SiO2 glass, reaction Si-O + HBr → Si-Br + H-O of one molecule with one Si-O bond, molecule-free starting geometry, one bond chosen for a low-lying saddle point: length 1.63 Å, target Si attached to 4 O, departing O attached to 2 Si at 122° relative to the bond by r2SCAN+rVV10 (remark: a learned potential made the glass) -> Bader charge of the attacked Si 3.25 e, Bader charge of the leaving O -1.62 e
the aqueous cleavage of the In-N bond of In(OH)F(H2O)-NHIn(OH)2(H2O) (a cluster model of InN) by F⁻, 3 further explicit waters, etchant at 1 mol/L, a path on which the metal first binds the new group by PBE0-D3(BJ)/SMD//B3LYP-D4 (remark: this method missed its lab check; the metal has fewer neighbors than in many solids, so may react far more easily than its film; the metal may hold too few waters; ωB97M-V's barriers on metals are below measured ones; forms with a further bridge, which can be much lower, were left out) -> Gibbs energy barrier at 25 °C (largest rise from the reactants or any minimum reached first) 62.1 kJ/mol, log10 of the Eyring rate per bond in s⁻¹ (25 °C, 1 mol/L of etchant) 1.9
wurtzite Al0.67Sc0.33N with Ca on 2.08% of the cation sites and Hf on 2.08% of the cation sites, stress-free, one quasi-random Al30Sc16HfCaN48 cell by HSE06 -> longitudinal sound speed along c at open circuit 8.44 km/s
GaInZnO4 [R3m, #160], substitutional Sb impurity at the In site, modeled as ordered, 1 x 10^20 defects per cm^3 of charge +2, ignoring phonon scattering by free carriers, mean over all directions by r2SCAN + T-matrix and Boltzmann transport (remark: this method missed its lab check on dopants that give free carriers; the defect's scattering is probably a little low; the real, disordered material conducts heat much less well) -> lattice thermal conductivity at 300 K (with only the defect's force-constant change) 22.5 W/(m K)
Ta(CH3OH)(CH3O)N(ads) on nitrogen-terminated ε-TaN(10-11) by rev-vdW-DF2 -> net Bader charge on the adsorbate -0.53 e, work function change on adsorption (one adsorbate per 1.12 nm²) -0.98 eV, highest harmonic wavenumber of the adsorbate 3059 cm-1
amorphous HfO2 sandwiched between TiN(001) electrodes with 5.2 additional O atoms/nm², added O atom (bonded to 5 Ti at 2.08 to 2.20 Å; 2.3 Å into the electrode from the electrode's outer plane) at interstitial O (2.3 Å into the electrode from the electrode's outer plane) in a stack by LAK ΔSCF on r2SCAN geometries (remark: atoms' shifts narrowly missed their lab check; one small model of the interface; the stack has a lower, rebuilt form; includes a wider rearrangement of the stack; the shift's zero is unsure by a few tenths of an eV; includes this model's interface dipole) -> core-level O 1s binding-energy shift (relative to the mean line 3 to 5.5 Å from the metal in the amorphous HfO2 without the defect) 0.89 eV
amorphous 2:1:3 indium-gallium-zinc oxide, O atom (bonded to 1 In and 3 Zn; 3.98 Å from the defect) at interstitial H (charge -1; as H on metal; nearest metals Zn at 1.7 Å, In at 2.0 Å, Zn at 3.0 Å, In at 3.0 Å and Zn at 3.5 Å) by r2SCAN (remark: such values missed their lab check; a learned potential made the glass; usually not the lowest form at this charge) -> quadrupole coupling C_Q of ¹⁷O 3.10 MHz, field-gradient asymmetry η 0.51
interstitial O in amorphous In-Ga-Zn-O with an In:Ga:Zn atomic ratio of 1:2:1, at a site where it rests at charge 0 as a peroxide ion, with O bonded to Ga at 1.91 Å, Zn at 1.94 Å, and O bonded to Ga at 1.87 Å by HSE06 (remark: a learned potential made the glass; not checked against measurements, and a related check on crystals missed; the RPA puts such levels lower in energy; one site in one model) -> transition level below conduction band (0/-2) 1.11 eV
hexagonal GaN, substitutional Sb impurity at the N site, ground-state configuration in each charge state by HSE06 (remark: the spin is unsure; not checked against measurements) -> lowest principal value of the elastic dipole (positive if it expands the crystal) (charge +2, Fermi level at the valence band top) 27.7 eV, middle principal value of the elastic dipole (positive if it expands the crystal) (charge +2, Fermi level at the valence band top) 27.7 eV, highest principal value of the elastic dipole (positive if it expands the crystal) (charge +2, Fermi level at the valence band top) 32.2 eV
the reaction acac* + N2H4* → Hacac* + NH2NH* on Mo(321), Hacac: acetylacetone (enol), acac: acetylacetonate by harmonic transition-state theory on rev-vdW-DF2 (remark: this method missed its lab check on barriers) -> log10 of the forward rate constant in s⁻¹ (200 °C, per site at unit coverages) 1.3, log10 of the forward rate constant in s⁻¹ (300 °C, per site at unit coverages) 3.2, log10 of the forward rate constant in s⁻¹ (400 °C, per site at unit coverages) 4.6, log10 of the backward rate constant in s⁻¹ (300 °C, per site at unit coverages) 4.5
aqueous equilibrium [AsO2(OH)2]⁻ + H3PO4 ⇌ [As(HPO4)(OH)4]⁻, ligand, in any protonation state: phosphate by ωB97M-V/SMD//B3LYP-D4 with 12 explicit outer waters (remark: not checked against measurements, and ωB97M-V/SMD's mean absolute error on binding constants is 1.8 log units) -> log10 of the equilibrium constant at 25 °C -4.9, standard Gibbs energy of reaction at 25 °C 28.1 kJ/mol
In-Ga-O in the amorphous phase (In:Ga at. ratio 2:1), In atom (bonded to 6 O; 2.71 Å from the defect) at interstitial H (charge -1; as a hydroxyl; nearest metals Ga at 2.4 Å, In at 2.7 Å, In at 2.8 Å, In at 2.8 Å and In at 3.2 Å) by r2SCAN (remark: such values missed their lab check, which had only other elements; a learned potential made the glass; it may ionize in a larger cell; metals trap two of the electrons, and in HSE06 such forms are almost never as stable as charge +1) -> quadrupole coupling C_Q of ¹¹⁵In 197 MHz, field-gradient asymmetry η 0.46
slab model of the orthorhombic Pca21 ZrO2 (111) surface (free-standing, 8 cation layers), P ∥ c, 4 × (O → 2 F) per face, 46 Å² cell by r2SCAN+rVV10 (remark: not checked against measurements; the k-mesh can miss a band edge) -> ionisation energy (polarization's positive face) 7.36 eV, ionisation energy (polarization's negative face) 9.26 eV, electron affinity (polarization's positive face) 4.42 eV, electron affinity (polarization's negative face) 6.32 eV, calculated band gap (counting any surface states) 2.94 eV
amorphous Si3N4 with 4.3 NH2 and 4.3 NH per 100 Å² of surface, reaction N-H* + HfCl4 → N-HfCl3* + HCl at a full inhibitor layer of butyltrihydroxysilane (bound by Si(nBu)(OH)3 + NH2* → SiC4H11O3* + NH3; 3.4 per nm²), cell footprint 1.16 nm², gas pressure set to 10 Pa by transition-state theory on HSE06-D3(BJ)//r2SCAN+rVV10 (remark: not checked against measurements; an unconfirmed saddle; its edge-sharing tetrahedra may be unusually reactive; one patch of a glass that a learned potential made; the separated products may be too high; the slab has a lower form; with estimated vibrations) -> log10 of the net rate per site in s⁻¹, ignoring competing reactions (150 °C) -16.2, log10 of the net rate per site in s⁻¹, ignoring competing reactions (250 °C) -13.5, log10 of the net rate per site in s⁻¹, ignoring competing reactions (350 °C) -11.6
AlN(10-10), with one OH on each top Al and one H on each top N, after replacing 1.1 OH per nm² by Cl, 0.93 nm² supercell by HSE06//r2SCAN+rVV10 (remark: the starting surface has a lower form) -> shift of the vacuum level from the unmodified surface (against the potential deep in the slab) 0.35 eV
Zn_Mo point defect in suspended monolayer 2H-MoTe2 by rev-vdW-DF2 (remark: a lower bound, as the guest's own compounds aren't counted; not checked against measurements) -> formation energy when neutral (Mo-rich, with Zn from hcp Zn) 3.28 eV, formation energy when neutral (Te-rich, with Zn from hcp Zn) 2.75 eV
Al-substituted rutile TiO2 (8-f.u. supercell, 2 Al_Ti, 1 oxygen vacancy), lowest-energy configuration found, (101) film coherently strained to SnO2, space group P1, ideal rutile axes by r2SCAN+rVV10 (remark: not checked against measurements; the cell is polar, so this may be a frozen ferroelectric's response; undoped rutile TiO2 comes out much too soft; includes local shifts around the defects) -> ionic polarization from formal charges 21.6 μC/cm²
amorphous Ta2O5 with a surface OH concentration of 4.7 per nm², reaction O-Hf(NEtMe)3* + H2O → O-Hf(NEtMe)2(OH)* + HNEtMe (co-reactant's ligand exchange; following O-H* + Hf(NEtMe)4 → O-Hf(NEtMe)3* + HNEtMe; the grafted Hf is bonded to one O and one OH of the surface), 1.27 nm² supercell by r2SCAN+rVV10 (remark: one patch of a glass that a learned potential made) -> length of the new Hf-O bond in the product 1.97 Å
half-Heusler ZnNiSb, orientation-averaged, single crystal, diffuse surface scattering (p = 0) by PBEsol + a Boltzmann size-effect model (remark: not checked against measurements; its bulk resistivity comes from a calculation that missed its lab check) -> thin-film resistivity at 295 K (5 nm thick) 16.8 μΩ cm, thin-film resistivity at 295 K (10 nm thick) 12.3 μΩ cm, thin-film resistivity at 295 K (20 nm thick) 9.94 μΩ cm, thin-film resistivity at 295 K (50 nm thick) 8.48 μΩ cm
clean TiN (100) facet, reaction Ru(chd)(CO)3 → Ru(chd)(CO)2* + CO* (Ru(chd)(CO)3 = tricarbonyl(1,3-cyclohexadiene)ruthenium), cell footprint 1.16 nm², gas pressure set to 10 Pa by transition-state theory on rev-vdW-DF2//r2SCAN+rVV10 (remark: this method missed its lab check on sticking probabilities; the product can fall back, so it assumes a further step that takes 1 s) -> log10 of the net rate per site in s⁻¹, ignoring competing reactions (150 °C) -3.1, log10 of the net rate per site in s⁻¹, ignoring competing reactions (250 °C) -5.4, log10 of the net rate per site in s⁻¹, ignoring competing reactions (350 °C) -7.0, log10 of the net rate per site in s⁻¹, ignoring competing reactions (450 °C) -8.1
mono-Cl-terminated Si(100)-(2×1) (one Cl bonded to each dimer atom), etch step (*Ge)2SiCl2 + Cl2(g) → (*Ge)SiCl3 + *GeCl (Cl2 breaking the Si-Ge back bond; once the site has reacted with 1 Cl2; Ge in place of two of the site's Si neighbours), 1.18 nm² supercell by RPBE//r2SCAN+rVV10 (remark: r2SCAN+rVV10 missed its lab check on barriers; a lower path may exist; includes the strain of a crowded layer) -> activation barrier (from the adsorbed state) 1.12 eV, transition-state energy (relative to the separated reactants) 1.23 eV, reverse barrier 2.60 eV, overall barrier (largest rise from any state to a later one) 1.23 eV
gaseous ReCl3⁺, quartet, cation of: rhenium trichloride by ωB97X-D3(BJ) -> zero-point energy 0.110 eV
dissociation step *CH3C(C)C(CC)CHCHCC → *CCCHCHCCC + *CH3CC on the (0001) facet of Ru by r2SCAN+rVV10//rev-vdW-DF2 (remark: the same calculation in rev-vdW-DF2 missed its lab check) -> activation barrier from the adsorbed reactant 1.16 eV
bare Mo(110) versus amorphous Si3N4 with 4.3 NH2 and 4.3 NH per nm², initial uptake of Mo(C6H6)2 after the inhibitor (dimethylamino)trimethylsilane (100 Pa; a layer with a one-molecule gap in each cell wherever it stays), P_prec = 10 Pa by transition-state theory on r2SCAN+rVV10 (no better than guessing on published processes) (remark: this method missed its lab check on sticking probabilities; first steps on ideal surfaces, not a film's selectivity; one patch of a glass that a learned potential made; the limits are for a further step that takes 1 s or no time; the slab has a lower form; this approach missed its lab check on selectivity; uptake on Mo(110) may be too high; uptake on Si3N4 may be too low) -> lower limit of log10 of the uptake rate on Mo(110) over that on Si3N4 (150 °C) 16.8, lower limit of log10 of the uptake rate on Mo(110) over that on Si3N4 (250 °C) 14.5, lower limit of log10 of the uptake rate on Mo(110) over that on Si3N4 (350 °C) 13.0, upper limit of log10 of the uptake rate on Mo(110) over that on Si3N4 (150 °C) 20.4, upper limit of log10 of the uptake rate on Mo(110) over that on Si3N4 (250 °C) 17.4, upper limit of log10 of the uptake rate on Mo(110) over that on Si3N4 (350 °C) 15.2